Computed values

a-GaZnO (Ga:Zn = 1:1), O atom (neighbours Ga at 1.82 Å (which has 4 O), Ga at 1.83 Å (4 O), Zn at 2.05 Å (3 O); 2.93 Å from the defect) at an O vacancy holding two H (charge 0; as two H on metals; the missing O was bonded to 2 Ga and 1 Zn; nearest metals Ga at 1.7 Å, Ga at 2.0 Å, Zn at 2.4 Å, Zn at 3.0 Å and Zn at 3.3 Å) | HSE06 ΔSCF on r²SCAN geometries (remark: not checked against measurements; a learned potential made the glass) | O 1s core-level shift (CLS) from the mean O binding energy in the pristine film 0.36 eV
amorphous InGaZnO4 with an amorphous SiO2 overlayer, O atom (bonded to 1 H at 1.02 Å, 1 Si at 1.67 Å and 1 In at 2.20 Å; bonded to the added H; 1.7 Å into the amorphous SiO2 from the interface) at an O vacancy with added H (charge +1; 1.3 Å into the amorphous SiO2 from the interface) in a stack | r²SCAN ΔSCF on HSE06 geometries (remark: atoms' shifts narrowly missed their lab check; one small model of the interface; includes a wider rearrangement of the stack; atoms move off their sites; the passivant doesn't stay bonded at the defect; a lower structure may be missing) | ΔBE (O 1s, same atom, with defect minus without) 1.39 eV